## amorphous SiO2 with 4.1 OH per nm², bis(ethylcyclopentadienyl)ruthenium adsorbed on a full inhibitor layer of benzotriazole (bound by benzotriazole + OH* → C6H4N3* + H2O; 2.1 per nm²), 1.45 nm² cell
r2SCAN+rVV10 results
remark: one patch of a glass that a learned potential made; the slab has a lower form
shortest distance from the molecule's H to an inhibitor's C: 2.60 Å
height of the precursor's Ru above the undisturbed layer's top heavy atom: 0.4 Å
net Bader charge of the adsorbed molecule: 0.01 e

## Mo (110), bare, bis(ethylcyclopentadienyl)ruthenium adsorbed on a full inhibitor layer of butylphosphonic acid (bound by BuPO3H2 → PC4H10O3* + ½ H2; 5.9 per nm²), in-plane cell area 1.54 nm²
r2SCAN+rVV10 results
shortest distance from the molecule's H to an inhibitor's C: 2.70 Å
height of the precursor's Ru above the undisturbed layer's top heavy atom: 3.6 Å
net Bader charge of the adsorbed molecule: 0.01 e

## TiN(100) (clean surface), (benzene)(1,3-cyclohexadiene)ruthenium adsorbed on a full inhibitor layer of aniline (bound by aniline → C6H6N* + ½ H2; 4.5 per nm²), less one molecule per cell,, in-plane cell area 1.78 nm²
r2SCAN+rVV10 results
remark: its electronic state is in doubt
shortest distance from the molecule's H to an inhibitor's C: 2.60 Å
height of the precursor's Ru above the undisturbed layer's top heavy atom: 2.1 Å
net Bader charge of the adsorbed molecule: -0.02 e

## bare Ru(0001), tricarbonyl(trimethylenemethane)ruthenium adsorbed on a full inhibitor layer of 2,2,6,6-tetramethyl-3,5-heptanedione (enol) (bound by Hthd → C11H19O2* + ½ H2; 1.9 per nm²), 1.57 nm² cell
r2SCAN+rVV10 results
remark: the adsorbed precursor has a lower state, perhaps behind a barrier
shortest distance from the molecule's H to an inhibitor's C: 2.67 Å
height of the precursor's Ru above the undisturbed layer's top heavy atom: 2.3 Å
net Bader charge of the adsorbed molecule: -0.01 e

## Cu (111), bare, bis(cyclopentadienyl)cobalt adsorbed on a full inhibitor layer of aniline (bound by aniline → C6H6N* + ½ H2; 5.4 per nm²), less one molecule per cell,, in-plane cell area 1.48 nm²
r2SCAN+rVV10 results
shortest distance from the molecule's H to an inhibitor's C: 2.64 Å
height of the precursor's Co above the undisturbed layer's top heavy atom: 3.0 Å
net Bader charge of the adsorbed molecule: 0.30 e

## amorphous Al₂O₃ film surface with an areal OH density of 7.2/nm², bis(ethylbenzene)molybdenum adsorbed on a full inhibitor layer of aniline (bound by aniline + OH* → C6H6N* + H2O; 4.5 per nm²), less one molecule per cell,, in-plane cell area 1.11 nm²
r2SCAN+rVV10 results
remark: one patch of a glass that a learned potential made; the slab has a lower form
shortest distance from the molecule's H to an inhibitor's C: 2.64 Å
height of the precursor's Mo above the undisturbed layer's top heavy atom: 2.5 Å
net Bader charge of the adsorbed molecule: -0.01 e

## amorphous HfO₂ film surface with an areal OH density of 6.7/nm², tetrakis(dimethylamido)hafnium adsorbed on a full inhibitor layer of pyrrole (bound by pyrrole + OH* → C4H4N* + H2O; 3.3 per nm²), in-plane cell area 1.19 nm²
r2SCAN+rVV10 results
remark: one patch of a glass that a learned potential made
shortest distance from the molecule's H to an inhibitor's C: 2.44 Å
height of the precursor's Hf above the undisturbed layer's top heavy atom: 0.8 Å
net Bader charge of the adsorbed molecule: 0.00 e

## a-Si₃N₄ with an areal density of 4.3 per nm² for NH₂ and 4.3 per nm² for NH, (1,3-cyclohexadiene)(p-cymene)ruthenium adsorbed on a full inhibitor layer of acetylacetone (enol) (bound by Hacac + NH2* → C5H7O2* + NH3; 3.4 per nm²), in-plane cell area 1.16 nm²
r2SCAN+rVV10 results
remark: one patch of a glass that a learned potential made; the slab has a lower form
shortest distance from the molecule's H to an inhibitor's C: 2.57 Å
height of the precursor's Ru above the undisturbed layer's top heavy atom: 2.4 Å
net Bader charge of the adsorbed molecule: 0.00 e